r²SCAN predicts that Sn3SeTe2 in P-3m1 has a formation energy per atom of -0.3 eV/atom.

MS-PBEl predicts that tetragonal K₅CoSeO₂ in #123 has a formation energy per atom of -1.1 eV/atom.

HSE06 predicts that hexagonal SiTe₂ in #194 (remark: doubtful: it includes the strain energy of another functional's geometry) has a formation energy per atom of 0.3 eV/atom.

PBEsol predicts that rhombohedral Fe₂Sb₃ in #167 has a mean atomic volume of 19 Å^3/atom.